Calculated properties

When a (100) film of SrInAlTe4 (about 12 Å thick (on the ordered crystal's own axes), with Se for the outermost Te) is calculated with HISS, the electron affinity is 4.00 eV.
When a (11-20)-oriented surface of ZrNb3Al2C2 (P3m1, #156) (6.3 Å film) is calculated with r²SCAN+rVV10, the work function is 3.39 eV.
We ran DFT (PBEsol) on a (11-20)-oriented surface of PtPdSi4 (R-3m, #166) (8.2 Å film) and found that its density of states within about 0.2 eV of the Fermi level is 0.228 states/eV per atom.
When In5NP2Sb2 (R3m, #160) is calculated with HSEsol, the calculated band gap is 0.00 eV.